Calculated properties

Calculations on an ordered monolayer of the phosphonic acid C4H11O3P (R-PO(OH)2 → RPO3* + H2, R = butyl) on bare Cu(111) surface (3.64 molecules per nm², 1 per cell) with rev-vdW-DF2 (remark: this kind of calculation missed its lab check; such tilts were far too large) yield a tilt of the tails from the surface normal of 56 degrees.